Computed values

With DFT (r2SCAN), we obtain for the Mössbauer signal from 197Au nuclei in Ti2TaAuC (P4/mmm, No. 123) a quadrupolar splitting for Au of 0.55 mm/s, an EFG Vzz (Au) of 5.17 ×10²¹ V/m² and an electric field gradient asymmetry η at the gold nucleus of 0.00.
Calculations on the 197Au Mössbauer spectrum of KGdAuSe3 (Cmcm) with r²SCAN+rVV10 yield a quadrupolar splitting for Au of -0.83 mm/s, an EFG Vzz (Au) of -7.76 ×10²¹ V/m² and an electric field gradient asymmetry η at the gold nucleus of 0.25.
With DFT (r2SCAN), we obtain for the Mössbauer signal from 193Ir nuclei in Sc3Mg3IrGe2 (P-62m, No. 189) a quadrupolar splitting for Ir of 2.20 mm/s, an EFG Vzz (Ir) of 14.3 ×10²¹ V/m² and an electric field gradient asymmetry η at the iridium nucleus of 0.00.
Calculations on the 197Au Mössbauer spectrum of La6Au2N (P21/c) with DFT (r2SCAN) yield a quadrupolar splitting for Au of 2.35 mm/s, an EFG Vzz (Au) of 21.9 ×10²¹ V/m² and an electric field gradient asymmetry η at the gold nucleus of 0.26.